Relaxed structures from a DFT study of the reaction C(CH3)3* → H* + CH2C(CH3)2(g) (β-hydride elimination; the group's β H atom goes to a surface As atom that is two bonds from its site) at the two atoms of one dimer (As-C(CH3)3 and bare As) on otherwise clean AlAs(001)-c(4×4)β

They can include metastable forms and reference structures, such as a clean host or a free molecule. Learned potentials proposed many of the starting structures, and made any amorphous part.

A slab (Al24As38C4H21), relaxed in r2SCAN+rVV10 with the first 28 atoms held:
87
Lattice="11.331 0 0 0 11.331 0 0 0 27.5" pbc="T T F"
H 0.594 0.594 6
H 6.259 0.594 6
H 2.239 2.239 6
H 7.904 2.239 6
H 5.072 5.072 6
H 10.737 5.072 6
H 0.594 6.259 6
H 6.259 6.259 6
H 2.239 7.904 6
H 7.904 7.904 6
H 5.072 10.737 6
H 10.737 10.737 6
As 1.416 1.416 6.994
As 7.082 1.416 6.994
As 4.249 4.249 6.994
As 9.915 4.249 6.994
As 1.416 7.082 6.994
As 7.082 7.082 6.994
As 4.249 9.915 6.994
As 9.915 9.915 6.994
Al 2.833 0 8.41
Al 8.498 0 8.41
Al 0 2.833 8.41
Al 5.665 2.833 8.41
Al 2.833 5.665 8.41
Al 8.498 5.665 8.41
Al 0 8.498 8.41
Al 5.665 8.498 8.41
As 9.902 1.431 9.822
As 4.241 1.476 9.827
As 1.476 4.241 9.826
As 7.108 4.219 9.831
As 4.218 7.108 9.83
As 9.909 7.124 9.829
As 1.431 9.903 9.822
As 7.124 9.91 9.828
Al 0.024 0.025 11.241
Al 5.703 0.051 11.201
Al 5.629 5.63 11.212
Al 0.054 5.703 11.2
Al 2.925 2.926 11.307
Al 8.558 2.866 11.265
Al 2.864 8.558 11.265
Al 8.589 8.591 11.274
As 7.089 7.093 12.509
As 1.468 1.47 12.583
As 10.047 4.235 12.602
As 4.236 10.041 12.603
As 7.125 1.441 12.685
As 1.44 7.126 12.686
As 4.299 4.302 12.848
As 9.974 9.974 12.775
Al 8.535 5.647 13.819
Al 5.637 8.525 13.829
Al 2.845 0.112 14.081
Al 0.11 2.841 14.089
Al 8.632 0.18 14.177
Al 5.669 2.712 14.206
Al 2.71 5.673 14.211
Al 0.18 8.634 14.178
As 9.857 7.028 15.33
As 7.021 9.859 15.325
As 7.358 4.224 15.423
As 4.222 7.348 15.446
As 10.226 1.368 15.62
As 1.373 10.231 15.612
As 4.16 1.449 15.668
As 1.442 4.166 15.673
As 6.323 6.308 16.428
As 9.173 3.251 16.792
As 10.858 5.216 16.792
As 8.103 8.114 16.766
As 3.247 9.188 16.798
As 5.211 10.87 16.788
H 4.041 4.822 17.674
H 5.432 3.737 17.823
C 4.94 4.609 18.259
C 5.873 5.809 18.344
H 7.675 4.611 18.638
H 4.216 7.208 18.557
C 5.185 6.994 19.007
H 5.792 7.902 18.972
C 7.158 5.462 19.083
H 7.849 6.307 19.129
H 4.618 4.339 19.271
H 6.898 5.191 20.112
H 5.017 6.75 20.062

A slab (Al24As38H13), relaxed in r2SCAN+rVV10 with the first 28 atoms held:
75
Lattice="11.331 0 0 0 11.331 0 0 0 27.5" pbc="T T F"
H 0.594 0.594 6
H 6.259 0.594 6
H 2.239 2.239 6
H 7.904 2.239 6
H 5.072 5.072 6
H 10.737 5.072 6
H 0.594 6.259 6
H 6.259 6.259 6
H 2.239 7.904 6
H 7.904 7.904 6
H 5.072 10.737 6
H 10.737 10.737 6
As 1.416 1.416 6.994
As 7.082 1.416 6.994
As 4.249 4.249 6.994
As 9.915 4.249 6.994
As 1.416 7.082 6.994
As 7.082 7.082 6.994
As 4.249 9.915 6.994
As 9.915 9.915 6.994
Al 2.833 0 8.41
Al 8.498 0 8.41
Al 0 2.833 8.41
Al 5.665 2.833 8.41
Al 2.833 5.665 8.41
Al 8.498 5.665 8.41
Al 0 8.498 8.41
Al 5.665 8.498 8.41
As 9.901 1.432 9.82
As 4.243 1.462 9.83
As 1.472 4.248 9.827
As 7.111 4.214 9.826
As 4.214 7.113 9.831
As 9.925 7.12 9.829
As 1.435 9.9 9.829
As 7.112 9.923 9.828
Al 0.022 0.026 11.236
Al 5.686 0.038 11.234
Al 5.628 5.625 11.193
Al 0.07 5.714 11.224
Al 8.606 8.613 11.242
Al 2.914 2.912 11.288
Al 8.558 2.863 11.266
Al 2.868 8.559 11.283
As 7.111 7.105 12.441
As 1.44 1.488 12.587
As 10.047 4.236 12.598
As 7.125 1.437 12.692
As 1.459 7.141 12.733
As 4.224 10.022 12.667
As 4.294 4.278 12.808
As 9.969 9.988 12.77
Al 8.556 5.702 13.771
Al 5.692 8.478 13.822
Al 2.796 0.15 14.097
Al 0.08 2.85 14.115
Al 8.63 0.184 14.19
Al 5.659 2.717 14.19
Al 2.731 5.62 14.208
Al 0.175 8.678 14.191
As 7.293 4.332 15.323
As 9.867 7.046 15.309
As 7.06 9.81 15.333
As 4.473 7.082 15.425
As 4.174 1.446 15.683
As 10.155 1.42 15.661
As 1.439 4.152 15.687
As 1.28 10.323 15.69
As 3.396 9.176 16.346
As 9.063 3.375 16.77
As 10.847 5.246 16.773
As 6.343 6.1 16.777
As 8.071 7.985 16.765
As 5.274 10.871 16.773
H 3.191 8.775 17.792
